Simulation summary

[r²SCAN] wurtzite-type Al0.75Sc0.25N with lanthanum substituted on 16.7% of the cation sites, (0001) film, +1% biaxial strain, Al28Sc12La8N48 SQS cell, homogeneous polarization switching via the h-BN-like structure (remark: not checked against measurements): ferroelectric switching energy barrier = 265.5 meV per formula unit, energy difference between the reversed and initial states at fixed dopant positions = -6.8 meV per formula unit, spontaneous polarization P_s (half the switched charge along c) = 98.7 μC cm⁻²
[transition-state theory on optB88-vdW//r2SCAN+rVV10 (no better than guessing on published processes)] Cl-Si(100) (2×1, singly terminated dimer atoms) relative to a-HfO2 at a surface OH coverage of 6.7 nm⁻², initial uptake of MoO2Cl2 with no inhibitor, precursor pressure of 10 Pa (remark: r2SCAN+rVV10 missed its lab check on sticking probabilities; first steps on ideal surfaces, not a film's selectivity; one patch of a glass that a learned potential made; the limits are for a further step that takes 1 s or no time; this approach missed its lab check on selectivity): log10(uptake rate on Cl-terminated Si / uptake rate on HfO2) at 250 °C (lower bound) = -13.8, log10(uptake rate on Cl-terminated Si / uptake rate on HfO2) at 400 °C (lower bound) = -14.7, log10(uptake rate on Cl-terminated Si / uptake rate on HfO2) at 550 °C (lower bound) = -15.2, upper bound of log₁₀ of the uptake rate on chlorine-terminated silicon relative to HfO2 at 250 °C = -7.0, upper bound of log₁₀ of the uptake rate on chlorine-terminated silicon relative to HfO2 at 400 °C = -6.6, upper bound of log₁₀ of the uptake rate on chlorine-terminated silicon relative to HfO2 at 550 °C = -6.2
[r2SCAN on r2SCAN+rVV10 geometries] (-111)-oriented monoclinic HfO2 with a hydroxylated surface holding 2.3 terminal OH, 2.3 bridged OH and 2.3 H2O per square nanometre, reacted acetic acid (split into C2H3O2 (on Hf) and H (on O)), adsorbate coverage of 0.76 per nm² (remark: other products may be lower): vacuum-level shift upon adsorption (vs. the adsorbate-free surface) = -0.16 eV
[r²SCAN] tetragonal tantalum arsenide (TaAs) (I41md, tetragonal), free-standing (100) slab, 1.72 nm thick,, 10 atomic layers thick, [010] transport direction, T = 300 K (remark: not checked against measurements; very sensitive to the Fermi level): Sharvin conductance per width G_Sh/W at a Fermi-level offset of -0.2 eV = 4.57 G₀/nm, Sharvin conductance per width G_Sh/W at a Fermi-level offset of -0.1 eV = 4.08 G₀/nm, Sharvin conductance per width G_Sh/W at a Fermi-level offset of +0.1 eV = 2.68 G₀/nm, Sharvin conductance per width G_Sh/W at a Fermi-level offset of +0.2 eV = 4.11 G₀/nm
[HISS] near-interfacial H_i defect in an a-Al2O3/a-In3GaZn2O8 stack, z = 0.2 Å into a-Al2O3 (z = 0 at interface 2), nearest bonded atoms 1 O at q = +1 and 1 Ga at q = -1, ε_F = ε_VBM of a-In3GaZn2O8, μ set by molecular H2 (remark: one site in one model; its depth differs with its charge; not checked against measurements): defect formation energy in charge state +1 = -3.78 eV
[rev-vdW-DF2//r2SCAN+rVV10] (110)-oriented silicon in which every top surface atom carries one H atom, etch step (*Si)(*SiH)2Si(OH) + H2O2(g) → (*SiH)2Si(OH)2 + *Si(OH) (H2O2 breaking the Si-Si back bond), 1.25 nm² supercell (remark: not checked against measurements): E(product) − E(separated reactants) = -4.48 eV
[RPBE on rescaled r2SCAN geometries] cubic Co-Al compound CoAl (Pm-3m, cubic), V_Al–O complex, O surrounded by 1 Co and 4 Al, one Co atom transferred from the Co to the Al sublattice (remark: not checked against measurements; run without spin, though r2SCAN would give the crystal moments; run without spin, though it lies lower with spin): vacancy trapping energy of interstitial oxygen neglecting zero-point energy (positive when trapping is favorable) = 1.80 eV, trapping energy of interstitial oxygen at the vacancy (positive if trapping is favourable, including r2SCAN zero-point energy) = 1.80 eV
[HSE06 on r2SCAN geometries] low-density a-InGaZnO4 (ρ = 4.75 g/cm³), O atom (bonded to 2 Ga and 1 Zn; 2.93 Å from the defect) at an O vacancy holding one H (charge +1; as H on metal; the missing O was bonded to 1 Ga and 3 Zn; nearest metals Ga at 1.7 Å, Zn at 2.0 Å, Zn at 2.3 Å, Zn at 2.6 Å and Ga at 3.8 Å) (remark: such values missed their lab check; a learned potential made the glass): ¹⁷O C_Q = 4.90 MHz